Simulation summary

Formula	Space group	Theory	Remark	Hole effective mass (harmonic mean over directions) [mₑ]
cubic Rb2SeI6	No. 225	r²SCAN	doubtful	0.824